Q: What does HSE06 + spin-orbit coupling give for hexagonal CaGaSn (space group P6₃/mmc, No. 194)?
A: The intrinsic electron or hole concentration at room temperature is 3.5e+20 cm^-3, the intrinsic electron or hole concentration at 600 K is 3.7e+20 cm^-3 and the intrinsic electron or hole concentration at 900 K is 4e+20 cm^-3.

Q: What does r2SCAN+U give for triclinic CaNiO₇P₂ (space group P-1, No. 2) (at 600 K)?
A: The 50% thermal conductivity accumulation frequency is 87 cm^-1 and the 90% thermal conductivity accumulation frequency is 578 cm^-1.

Q: What does HSE06 + spin-orbit coupling give for IrSbSe (space group Pca21)?
A: The intrinsic electron or hole concentration at 900 K is 1e+16 cm^-3.

Task: estimate the r2SCAN + spin-orbit coupling result for monoclinic Ag₃O₈P₂Rh (space group C2/m, No. 12).
Answer: intrinsic S at 900 K -485 μV K⁻¹